Simulation summary

We ran r²SCAN+rVV10 on a gain peak (mostly the symmetric N-H stretch of NH2 bonded to Ge) in the infrared difference spectrum (after less before, reacting groups only, field normal to the surface, 20 cm-1 line width) of the step NH3(g) → NH2* + H* (at the two atoms of one dimer (bare Ge and bare Ge)) on otherwise H-terminated Si(001)-2×1 (2.4 nm² surface cell) (remark: not checked against measurements; this method's intensities are noisy on Si and Ge, and weak ones by twofold or more; the product may have lower forms) and found that its IR intensity gain per cell, expressed as a single line of equal peak height is 2.5 km/mol.
When a gain peak (mostly the rock of CH3 bonded to N) in the infrared difference spectrum (after less before, reacting groups only, field normal to the surface, 20 cm-1 line width) of the step O-H* + Hf(NEtMe)4 → O-Hf(NEtMe)3* + HNEtMe on Q³ α-cristobalite SiO2(101) surface (4.9 SiOH nm⁻²) (1.6 nm² surface cell) is calculated with r²SCAN+rVV10 (remark: not checked against measurements; the product may have lower forms), the IR intensity gain per cell, expressed as a single line of equal peak height is 18 km/mol.
When a gain peak (mostly the antisymmetric N-H stretch of weakly hydrogen-bonded NH2 bonded to Si) in the infrared difference spectrum (after less before, reacting groups only, field normal to the surface, 20 cm-1 line width) of the step N-H* + Si(nPr)Cl3 → N-Si(nPr)Cl2* + HCl on β-Si3N4(0001) with surface densities of 6.0 nm⁻² for NH2 and 6.0 nm⁻² for NH (1.5 nm² surface cell) is calculated with r²SCAN+rVV10 (remark: not checked against measurements; the product may have lower forms), the IR intensity gain per cell, expressed as a single line of equal peak height is 9.8 km/mol.